DFT results

formula & case & theory & remark & lowest-direction migration energy relative to bulk [eV] & migration barrier in the easiest direction minus the bulk's, plus the segregation energy [eV] \\
\hline
diffusion of the Si self-interstitial along the coincidence interface of Si-terminated CoSi2(111) with Ta-terminated WC-type TaN(0001) & 7:12 surface unit cells, twist angle 10.9°, in-plane strain in TaN of -2.2% and -2.2% & RPBE & the same calculation in r2SCAN missed its lab check; an idealized interface; may depend on the cell's width; the defect's lowest form includes an antisite, and might come apart & -1.02 & -1.96 \\